1. Cs6Hf3AsF15 in P31m: r2SCAN meta-GGA calculated direct band gap 2.29 eV
2. Hg3Sb2OF6 in C2: HSE06 hybrid DFT calculated direct band gap 3.08 eV
3. Cs3Ge3BrCl8 in Amm2: HSE06 hybrid DFT calculated direct band gap 1.79 eV
4. Y2AlTaO7 in P21: HSE06 hybrid DFT calculated direct band gap 5.13 eV, calculated band gap with SOC 5.07 eV
5. double perovskite La2MgZrO6: DFT (PBEsol) calculated direct band gap 3.48 eV
6. CuSbSe2 in Cmc2_1: HSE06 hybrid DFT calculated direct band gap 0.93 eV
7. Li2GeTe3 in Imm2: HSE06 hybrid DFT calculated direct band gap 0.72 eV, ρ 4.31 g/cm3, energy above the convex hull of competing phases 27 meV/atom
8. CaZrF6 in Cmme: HSE06 hybrid DFT calculated direct band gap 8.63 eV
9. Ac3Cu3Sb4 in I-43d: HSE06 hybrid DFT calculated direct band gap 0.67 eV, calculated band gap with SOC 0.53 eV
10. BiSbSe2S in Pnma: HSE06 hybrid DFT calculated direct band gap 1.50 eV
11. Cs2PbGeCl6 in R3: HSE06 hybrid DFT calculated direct band gap 2.69 eV
12. NaLi2Br3 in Cc: HSE06 hybrid DFT calculated direct band gap 5.52 eV